## GeHfS₆Zr (space group P3m1, trigonal), on the lattice of ZrTiGeS6
r2SCAN+rVV10 results
lowest Γ-point phonon frequency excluding acoustic modes (imaginary reported as negative): 25.79 cm-1

## Gd₃RbS₆Tl₂ (space group C2/m, monoclinic)
DFT-PBEsol results
remark: without LO-TO splitting
top zone-centre optical mode: 261 cm-1